Compound & Symmetry & Method & Result \\
\hline
Rb2HgSnSe4 & #121 & r2SCAN + SOC & spin-splitting energy ΔE (VB) 0.00 meV; linear-in-k valence-band spin-splitting parameter 0.05 eV Å; spin-orbit-induced spin splitting in the conduction band 0.00 meV \\
Ni6BAs2 & P-62m & DFT-r2SCAN & C11 329 GPa; C12 151 GPa; C13 167 GPa; C33 217 GPa; C44 88.1 GPa \\
Hf3Ti2In & Cmmm & DFT-r2SCAN & G 36.5 GPa; E 98.1 GPa; Poisson ratio (ν) 0.34; theoretical density 10 g/cc; bulk modulus 104 GPa; universal anisotropic index 3.2 \\
Ba2Ag6ZnSn & R-3m & DFT-r2SCAN & CIELAB lightness L* 80; a* value -1; CIE b* 3; chroma C* 3 \\
La3PtAu3 & C2/m & DFT-r2SCAN & mean Bader basin volume V_Bader of La 22.8 Å³; mean Bader basin volume V_Bader of Pt 25.5 Å³; mean Bader basin volume V_Bader of Au 29.7 Å³ \\
Rb2NiBr2Cl4 & #139 & r2SCAN+U+rVV10 & mean Bader basin volume V_Bader of Rb 25.9 Å³; mean Bader basin volume V_Bader of Ni 8.8 Å³; mean Bader basin volume V_Bader of Br 32.6 Å³; mean Bader basin volume V_Bader of Cl 28.1 Å³ \\
La6Ag5In & #65 & DFT-r2SCAN & CIELAB lightness L* 78; a* value -1; CIE b* 4; chroma C* 4 \\
Sc2SiO4(CO3) & #2 & DFT-r2SCAN & me* (DOS) 7.0 m_0; Nc at 300 K 4.7e+20 cm⁻³; gap to the next-higher conduction band 0.23 eV; hole effective mass 6.3 m_0; hole DOS mass mdh 6.9 m_0; valence-band effective DOS at 300 K 4.6e+20 cm⁻³ \\
C10H30N4NiO6 & #2 & r2SCAN+rVV10 & effective mass of electrons at an angle of 9° to [10−1] 18 m_0 \\
La2In3Sn3 & #47 & DFT-r2SCAN & theoretical band gap with SOC 0.00 eV \\
RbLi2SbS4 & #121 & r2SCAN+rVV10 & average partial charge on rubidium by Bader partitioning 0.80 e; average partial charge on lithium by Bader partitioning 0.90 e; average partial charge on antimony by Bader partitioning 1.68 e; average partial charge on sulfur by Bader partitioning -1.07 e \\
KBiVCl6 & P-31c & r2SCAN+U+rVV10 & DOS-weighted average of E − E_VBM over occupied V 3d states -0.93 eV; Cl 3p PDOS per atom integrated over occupied states 5.5; DOS-weighted average of E − E_VBM over occupied Cl 3p states -3.59 eV \\
Ca3Cu8Ag & #160 & DFT-r2SCAN & ε″ (interband, 3 eV) 6.8; ε″ (interband, 5 eV) 4.4 \\
Na2Nb4O11 & #167 & DFT-r2SCAN & CBM effective mass 2.00 m_0 \\
La3Au2N & #63 & DFT-r2SCAN & density of states at the Fermi level with spin-orbit coupling 0.60 per eV per atom \\
Y6NiSb2 & #189 & r2SCAN+rVV10 & Ni local moment 0.22 Bohr magnetons \\